Q: What does r2SCAN give for Cr5S4 (I4/m) (on the lattice of V5S4) (remark: doubtful)?
A: The net magnetization is 1.2 μB/atom.

Task: estimate the HSE06 result for Mn2NiGe (P4/mmm).
Answer: net magnetization 2.3 μB/atom